Computed values

## exchange reaction SiH2Cl2(g) + AlCl3(g) → SiHCl3(g) + AlHCl2(g)
transition-state theory with Eckart tunneling on PBE0-D3(BJ)//ωB97X-D3(BJ) results
remark: not checked against measurements
log10 k_HPL at 100 °C (k in cm³/molecule/s): -22.6
log10 k_HPL at 200 °C (k in cm³/molecule/s): -21.0
log10 k_HPL at 300 °C (k in cm³/molecule/s): -19.9
log10 k_HPL at 400 °C (k in cm³/molecule/s): -19.1

## exchange reaction VOCl3(g) + AlH3(g) → VH(O)Cl2(g) + AlH2Cl(g)
transition-state theory with Eckart tunneling on PW6B95-D3(BJ)//ωB97X-D3(BJ) results
remark: not checked against measurements; in ωB97M-V at 300 °C it's limited by collisions, so only an upper bound; overstated, as the saddle lies below the reactants; the pair may be trapped as a complex
log10 k_HPL at 100 °C (k in cm³/molecule/s): -9.4
log10 k_HPL at 200 °C (k in cm³/molecule/s): -9.3
log10 k_HPL at 300 °C (k in cm³/molecule/s): -9.3
log10 k_HPL at 400 °C (k in cm³/molecule/s): -9.5

## the gas-phase silylation Co(tmeda)Cl2 + SiH4 → Co(tmeda)(SiH3)Cl + HCl, tmeda: tetramethylethylenediamine
transition-state theory with Eckart tunneling on PW6B95-D3(BJ)//ωB97X-D3(BJ) results
remark: not checked against measurements
log10 k_HPL at 100 °C (k in cm³/molecule/s): -34.5
log10 k_HPL at 200 °C (k in cm³/molecule/s): -30.0
log10 k_HPL at 300 °C (k in cm³/molecule/s): -27.0
log10 k_HPL at 400 °C (k in cm³/molecule/s): -24.8

## gas-phase abstraction Si(CH3)3(N(CH3)2) + H → Si(CH3)3(N(CH2)(CH3)) + H2
transition-state theory with Eckart tunneling on PW6B95-D3(BJ)//ωB97X-D3(BJ) results
log10 k_HPL at 100 °C (k in cm³/molecule/s): -11.0
log10 k_HPL at 200 °C (k in cm³/molecule/s): -10.9
log10 k_HPL at 300 °C (k in cm³/molecule/s): -10.8
log10 k_HPL at 400 °C (k in cm³/molecule/s): -10.8

## formation of RhH(Me-amd)(NH2)(CO)2 from Rh(Me-amd)(CO)2 and NH3 by gas-phase oxidative addition, Me-amd: N,N'-dimethylacetamidinate
transition-state theory with Eckart tunneling on ωB97M-V//ωB97X-D3(BJ) results
remark: this method missed its lab check on rates; may be far slower at low pressure
log10 k_HPL at 100 °C (k in cm³/molecule/s): -38.4
log10 k_HPL at 200 °C (k in cm³/molecule/s): -33.2
log10 k_HPL at 300 °C (k in cm³/molecule/s): -29.7
log10 k_HPL at 400 °C (k in cm³/molecule/s): -27.2

## gas-phase silylation reaction AlF3 + SiHCl3 → Al(SiCl3)F2 + HF
transition-state theory with Eckart tunneling on PBE0-D3(BJ)//ωB97X-D3(BJ) results
remark: not checked against measurements
log10 k_HPL at 100 °C (k in cm³/molecule/s): -35.0
log10 k_HPL at 200 °C (k in cm³/molecule/s): -30.5
log10 k_HPL at 300 °C (k in cm³/molecule/s): -27.6
log10 k_HPL at 400 °C (k in cm³/molecule/s): -25.5

## exchange reaction Co(CH2CHCH2)(CO)3(g) + Zn(C2H5)2(g) → Co(C2H5)(CO)3(g) + Zn(CH2CHCH2)(C2H5)(g)
transition-state theory with Eckart tunneling on ωB97M-V//ωB97X-D3(BJ) results
remark: not checked against measurements
log10 k_HPL at 100 °C (k in cm³/molecule/s): -23.6
log10 k_HPL at 200 °C (k in cm³/molecule/s): -22.0
log10 k_HPL at 300 °C (k in cm³/molecule/s): -21.0
log10 k_HPL at 400 °C (k in cm³/molecule/s): -20.2

## gas-phase insertion WH2Cp2 + SiH2 → WH(SiH3)Cp2
transition-state theory with Eckart tunneling on ωB97M-V//ωB97X-D3(BJ) results
remark: this method missed its lab check on rates; in ωB97M-V at 300 °C it's limited by collisions, so only an upper bound; overstated, as the saddle lies below the reactants; may be far slower at low pressure
log10 k_HPL at 100 °C (k in cm³/molecule/s): -9.4
log10 k_HPL at 200 °C (k in cm³/molecule/s): -9.3
log10 k_HPL at 300 °C (k in cm³/molecule/s): -9.4
log10 k_HPL at 400 °C (k in cm³/molecule/s): -9.7

## ligand-exchange reaction MoOF4 + SiH3N(CH3)2 → MoO(N(CH3)2)F3 + SiH3F in the gas phase
transition-state theory with Eckart tunneling on PW6B95-D3(BJ)//ωB97X-D3(BJ) (ωB97X-V for some structures) results
remark: not checked against measurements; overstated, as the saddle lies below the reactants
log10 k_HPL at 100 °C (k in cm³/molecule/s): -13.2
log10 k_HPL at 200 °C (k in cm³/molecule/s): -13.8
log10 k_HPL at 300 °C (k in cm³/molecule/s): -14.1
log10 k_HPL at 400 °C (k in cm³/molecule/s): -14.3

## the gas-phase abstraction CuCl + H → Cu + HCl
transition-state theory with Eckart tunneling on PBE0-D3(BJ)//ωB97X-D3(BJ) results
remark: not checked against measurements; in ωB97M-V at 300 °C it's limited by collisions, so only an upper bound; overstated, as the saddle lies below the reactants
log10 k_HPL at 100 °C (k in cm³/molecule/s): -8.7
log10 k_HPL at 200 °C (k in cm³/molecule/s): -8.6
log10 k_HPL at 300 °C (k in cm³/molecule/s): -8.6
log10 k_HPL at 400 °C (k in cm³/molecule/s): -8.5

## Ni(CH2CHCH2)Cp + AlH3 → NiHCp + AlH2(CH2CHCH2) (ligand exchange, gas phase)
transition-state theory with Eckart tunneling on r2SCAN-D4//ωB97X-D3(BJ) results
remark: not checked against measurements; in ωB97M-V at 300 °C it's limited by the products' separation, so only an upper bound; part of the path wasn't followed, so the barrier may be higher; needs a change of spin, so may be far slower; overstated, as the saddle lies below the reactants
base-10 logarithm of the bimolecular rate constant in cm³ molecule⁻¹ s⁻¹ for the triplet path at 100 °C in the high-pressure limit: -20.9
base-10 logarithm of the bimolecular rate constant in cm³ molecule⁻¹ s⁻¹ for the triplet path at 200 °C in the high-pressure limit: -17.8
base-10 logarithm of the bimolecular rate constant in cm³ molecule⁻¹ s⁻¹ for the triplet path at 300 °C in the high-pressure limit: -15.7
base-10 logarithm of the bimolecular rate constant in cm³ molecule⁻¹ s⁻¹ for the triplet path at 400 °C in the high-pressure limit: -14.3

## gas-phase silylation reaction SiCl4 + Si2H6 → SiH3SiCl3 + SiH3Cl
transition-state theory with Eckart tunneling on r2SCAN-D4//ωB97X-D3(BJ) results
remark: not checked against measurements
log10 k_HPL at 100 °C (k in cm³/molecule/s): -49.6
log10 k_HPL at 200 °C (k in cm³/molecule/s): -42.1
log10 k_HPL at 300 °C (k in cm³/molecule/s): -37.2
log10 k_HPL at 400 °C (k in cm³/molecule/s): -33.7

## the gas-phase ligand exchange NbCl5 + SiH2I2 → NbCl4I + SiH2ClI
transition-state theory with Eckart tunneling on PW6B95-D3(BJ)//ωB97X-D3(BJ) results
remark: not checked against measurements
log10 k_HPL at 100 °C (k in cm³/molecule/s): -23.2
log10 k_HPL at 200 °C (k in cm³/molecule/s): -21.5
log10 k_HPL at 300 °C (k in cm³/molecule/s): -20.4
log10 k_HPL at 400 °C (k in cm³/molecule/s): -19.6

## bimolecular gas-phase abstraction step H + MoOCl3 → MoOCl2 + HCl
transition-state theory with Eckart tunneling on CCSD(T)//ωB97X-D3(BJ) results
remark: not checked against measurements; its basis overbinds saddles with such heavy atoms, so the barrier is probably too low
log10 k_HPL at 100 °C (k in cm³/molecule/s): -13.9
log10 k_HPL at 200 °C (k in cm³/molecule/s): -13.2
log10 k_HPL at 300 °C (k in cm³/molecule/s): -12.7
log10 k_HPL at 400 °C (k in cm³/molecule/s): -12.4

## gas-phase addition pathway from MoO2Cl2 + SiH4 to Mo(SiH3O)(OH)Cl2
transition-state theory with Eckart tunneling on PBE0-D3(BJ)//ωB97X-D3(BJ) results
remark: not checked against measurements; needs a change of spin, so may be far slower; may be far slower at low pressure; a path in another spin may be far faster
log10 of the high-pressure rate constant k∞ (cm³ molecule⁻¹ s⁻¹) on the singlet potential energy surface at T = 100 °C: -34.5
log10 of the high-pressure rate constant k∞ (cm³ molecule⁻¹ s⁻¹) on the singlet potential energy surface at T = 200 °C: -30.2
log10 of the high-pressure rate constant k∞ (cm³ molecule⁻¹ s⁻¹) on the singlet potential energy surface at T = 300 °C: -27.3
log10 of the high-pressure rate constant k∞ (cm³ molecule⁻¹ s⁻¹) on the singlet potential energy surface at T = 400 °C: -25.2

## gas-phase reaction HCl + SiH(NH2)3 → H2 + SiCl(NH2)3, second reactant: a molecular model of a hydride on nitride; surface modeled: silicon nitride
transition-state theory with Eckart tunneling on PBE0-D3(BJ)//ωB97X-D3(BJ) results
remark: not checked against measurements
log10 k_HPL at 100 °C (k in cm³/molecule/s): -24.5
log10 k_HPL at 200 °C (k in cm³/molecule/s): -22.2
log10 k_HPL at 300 °C (k in cm³/molecule/s): -20.7
log10 k_HPL at 400 °C (k in cm³/molecule/s): -19.5

## exchange reaction TaCl5(g) + Si2H6(g) → TaHCl4(g) + SiH3SiH2Cl(g)
transition-state theory with Eckart tunneling on ωB97M-V//ωB97X-D3(BJ) results
remark: not checked against measurements
log10 k_HPL at 100 °C (k in cm³/molecule/s): -24.9
log10 k_HPL at 200 °C (k in cm³/molecule/s): -22.6
log10 k_HPL at 300 °C (k in cm³/molecule/s): -21.1
log10 k_HPL at 400 °C (k in cm³/molecule/s): -20.0

## the gas-phase oxidative addition Pt(acac)2 + HCl → PtH(acac)2Cl, acac: acetylacetonate
transition-state theory with Eckart tunneling on PBE0-D3(BJ)//ωB97X-D3(BJ) results
remark: the same calculation in ωB97M-V missed its lab check on rates; a far lower saddle may exist; may be far slower at low pressure
log10 k_HPL at 100 °C (k in cm³/molecule/s): -50.5
log10 k_HPL at 200 °C (k in cm³/molecule/s): -42.5
log10 k_HPL at 300 °C (k in cm³/molecule/s): -37.3
log10 k_HPL at 400 °C (k in cm³/molecule/s): -33.6

## oxidative addition reaction Co(CO)3 + NH3 → CoH(NH2)(CO)3 in the gas phase
transition-state theory with Eckart tunneling on ωB97M-V//ωB97X-D3(BJ) results
remark: this method missed its lab check on rates; may be far slower at low pressure
log10 k_HPL at 100 °C (k in cm³/molecule/s): -25.9
log10 k_HPL at 200 °C (k in cm³/molecule/s): -23.1
log10 k_HPL at 300 °C (k in cm³/molecule/s): -21.2
log10 k_HPL at 400 °C (k in cm³/molecule/s): -19.9

## gas-phase protolysis ScCp3 + HCOOH → Sc(HCOO)Cp2 + CpH
transition-state theory with Eckart tunneling on r2SCAN-D4//ωB97X-D3(BJ) results
remark: the same calculation in ωB97M-V missed its lab check on rates; overstated, as the saddle lies below the reactants
log10 k_HPL at 100 °C (k in cm³/molecule/s): -9.4
log10 k_HPL at 200 °C (k in cm³/molecule/s): -9.4
log10 k_HPL at 300 °C (k in cm³/molecule/s): -9.4
log10 k_HPL at 400 °C (k in cm³/molecule/s): -9.4

## gas-phase abstraction from SiH(CH3)3 by OH to form Si(CH3)3 and H2O
transition-state theory with Eckart tunneling on PBE0-D3(BJ)//ωB97X-D3(BJ) results
remark: overstated, as the saddle lies below the reactants
log10 k_HPL at 100 °C (k in cm³/molecule/s): -10.4
log10 k_HPL at 200 °C (k in cm³/molecule/s): -10.6
log10 k_HPL at 300 °C (k in cm³/molecule/s): -10.7
log10 k_HPL at 400 °C (k in cm³/molecule/s): -10.7

## oxidative addition reaction W(CO)5 + HCl → WHCl(CO)5 in the gas phase
transition-state theory with Eckart tunneling on CCSD(T)//ωB97X-D3(BJ) results
remark: the same calculation in ωB97M-V missed its lab check on rates; overstated, as the saddle lies below the reactants; may be far slower at low pressure; its basis overbinds saddles with such heavy atoms, so the barrier is probably too low
log10 k_HPL at 100 °C (k in cm³/molecule/s): -9.6
log10 k_HPL at 200 °C (k in cm³/molecule/s): -10.0
log10 k_HPL at 300 °C (k in cm³/molecule/s): -10.4
log10 k_HPL at 400 °C (k in cm³/molecule/s): -10.6

## ligand-exchange channel of the gas-phase WCl6 + SiH3N(CH3)2 reaction leading to W(N(CH3)2)Cl5 + SiH3Cl
transition-state theory with Eckart tunneling on PW6B95-D3(BJ)//ωB97X-D3(BJ) results
remark: not checked against measurements; part of the path wasn't followed, so the barrier may be higher
log10 k_HPL at 100 °C (k in cm³/molecule/s): -28.4
log10 k_HPL at 200 °C (k in cm³/molecule/s): -25.8
log10 k_HPL at 300 °C (k in cm³/molecule/s): -24.1
log10 k_HPL at 400 °C (k in cm³/molecule/s): -22.8

## homogeneous gas-phase protolytic reaction between Rh(CH2CHCH2)(CO)2 and CH3OH producing Rh(CH3O)(CO)2 and CH3CHCH2
transition-state theory with Eckart tunneling on r2SCAN-D4//ωB97X-D3(BJ) results
remark: the same calculation in ωB97M-V missed its lab check on rates
log10 k_HPL at 100 °C (k in cm³/molecule/s): -20.7
log10 k_HPL at 200 °C (k in cm³/molecule/s): -18.2
log10 k_HPL at 300 °C (k in cm³/molecule/s): -17.3
log10 k_HPL at 400 °C (k in cm³/molecule/s): -16.8